r2SCAN gives Ga2In2N3As [Cm] a lowest optical phonon frequency at Γ (imaginary shown as negative) of 35.38 cm-1. PBEsol gives In4MgCaO8 [Pm] a formation energy of -1.85 eV atom⁻¹.